{"formula": "C6H4IN3", "sg": "#14", "xc": "r2SCAN+rVV10", "electron DOS mass m_de [mₑ]": 2.4, "effective conduction band density of states (300 K) [cm⁻³]": 9.3e+19, "energy offset of the second conduction band from the first [eV]": 0.03, "m_h [mₑ]": 4.6, "valence band DOS mass [mₑ]": 7.1, "effective valence band density of states (300 K) [cm⁻³]": 4.7e+20}
{"formula": "TaMo2", "sg": "#63", "xc": "DFT (r2SCAN)", "stiffness coefficient c11 [GPa]": 456, "stiffness coefficient c12 [GPa]": 147, "stiffness coefficient c13 [GPa]": 152, "stiffness coefficient c22 [GPa]": 391, "stiffness coefficient c23 [GPa]": 212, "stiffness coefficient c33 [GPa]": 399}
{"formula": "HgAl2Po4", "sg": "#82", "xc": "r2SCAN+rVV10", "energy above the hull (EAH) [meV/atom]": 0.0, "cohesion energy [eV per atom]": 2.80, "calculated density [g/cm^3]": 7.41, "formation enthalpy with spin-orbit coupling [eV per atom]": -0.138}
{"formula": "LiAu3TiTe4", "sg": "P-43m", "xc": "r2SCAN+rVV10", "cell volume per atom [Å³ per atom]": 27.8}
{"formula": "Ca2Pt2Bi", "sg": "#15", "xc": "DFT (r2SCAN)", "reflectance (λ = 450 nm) [%]": 43, "reflectance (λ = 550 nm) [%]": 47, "reflectance (λ = 633 nm) [%]": 45, "reflectance (λ = 650 nm) [%]": 45}
{"formula": "Cs2URu3O12", "sg": "#166", "xc": "DFT (r2SCAN)", "magnetization M [μ_B/atom]": 0.00}
{"formula": "Ca4PdAg2", "sg": "#166", "xc": "DFT (r2SCAN)", "resistivity–mean free path product along the worst axis [×10⁻¹⁶ Ω m²]": 23.5}
{"formula": "CsCuMnSe2", "sg": "#67", "xc": "hybrid DFT (HSE06)", "calculated smallest direct gap [eV]": 2.85}
{"formula": "Pb2MnPuO6", "sg": "#12", "xc": "r2SCAN+U", "electron mass 24° off the [101] direction [mₑ]": 4.7, "electron effective mass along the b axis [mₑ]": 6.2, "electron mass 8° off the [10−1] direction [mₑ]": 9.3}
{"formula": "Tl3Sc3ZrTe8", "sg": "#166", "xc": "r2SCAN+rVV10", "n(Tl 6s) per atom summed over filled states": 1.9, "Tl 6s-band center vs. VBM (occupied states) [eV]": -5.59, "n(Tl 6p) per atom summed over filled states": 1.1, "n(Sc 3d) per atom summed over filled states": 1.7, "Sc 3d-band center vs. VBM (occupied states) [eV]": -2.79, "n(Zr 4d) per atom summed over filled states": 2.7}
{"formula": "Bi4Cu4S9", "sg": "Pnma", "xc": "DFT (r2SCAN)", "average electron effective mass [mₑ]": 0.73}
{"formula": "C13H7CdNO5", "sg": "P-1", "xc": "r2SCAN+rVV10", "hole mass 5° off [1−11] [mₑ]": 5.1, "hole mass 19° off [111] [mₑ]": 22, "hole mass 11° off [10−1] [mₑ]": 42}